Calculations on a neutral Ge interstitial in Nb5Ge3 (space group P63/mcm) (32-atom cell) with HISS yield a density of states within about 0.4 eV of the Fermi energy of 0.421 states/eV per atom.
With SevenNet-0 (machine-learned potential), we obtain for the (100) surface of LaBS3 (space group P21/m) (10.0 Å film) an E_surf of 0.2 J/m2.
With SevenNet-0 (machine-learned potential), we obtain for Ni2PdCoSi4 (space group No. 6) a ΔEf of -0.5 eV per atom.
With r2SCAN+SOC, we obtain for Ba substituting for K in KNaSr2Cl6 (space group R3) (1 in 4) (remark: doubtful: it includes the strain energy of another functional's geometry) a ΔE_sub of 1.0 eV.
Calculations on Ir4TiSc3 (space group No. 123) with r2SCAN+SOC yield a density of states within about 0.2 eV of the Fermi energy of 0.433 states/eV per atom.
Calculations on RhCaSi (100) (space group No. 129) (t_film = 4.1 Å) with HISS (remark: doubtful: it includes the strain energy of another functional's geometry) yield an E_surf of 1.3 J/m2.
With r2SCAN, we obtain for As substituting for Ge (4-fold site) in La2Ni4AgGe3 (space group C222) (1 in 9) a ΔE_sub of -0.7 eV.
Calculations on titanium disulfide (TiS2) (space group No. 136) with MS-PBEl yield a density of states within about 0.4 eV of the Fermi energy of 0.142 states/eV per atom.
With r2SCAN, we obtain for a neutral B interstitial in BaRuRhP2 (space group I-4m2) (25-atom cell, from the pure elements) an E_f of 1.1 eV.
With HSE06, we obtain for AgBaF6 (010) (space group No. 12) (t_film = 3.8 Å) a WF of 8.2 eV.
Calculations on the Al_Co defect (site 3 of 3) in tricobalt tellurate (Co3TeO6) (space group No. 146) (1/12 substitution) with PBEsol (remark: not the ground state) yield a unit-cell parameter a of 5.116 angstrom, a unit cell dimension c of 13.80 angstrom, a mean dopant–neighbour distance over the 6 closest atoms of 1.950 angstrom and a ΔV/V (per-atom volumes) of -0.358 %.
Calculations on the (10-10) surface of In3Sb2 (space group P-3m1) (17.0 Å film) with r2SCAN (remark: doubtful) yield a WF of 4.2 eV.
With r2SCAN, we obtain for Sr2Ba2P2O (100) (space group No. 139) (t_film = 7.2 Å) an E_surf of 0.9 J/m2.
Calculations on a sheet of NiPtS4 (space group No. 10) (1L nanosheet) with PBEsol+DMFT yield a largest lasting magnetic moment of any d shell in the paramagnetic regime of 0.018 μB and a maximum instantaneous local moment of a d shell of 1.104 μB.
With r2SCAN+SOC, we obtain for RhIrTi4 (101) (space group No. 123) (t_film = 8.7 Å) an E_surf of 2.5 J/m2.
Calculations on the Sb_Zn defect in ZnHg2CdTe4 (space group No. 111) (1/4 substitution) with LDA yield a calculated largest Eg near the Fermi energy of 0.439 eV and a calculated highest occupied to lowest unoccupied eigenvalue gap of 0.000 eV.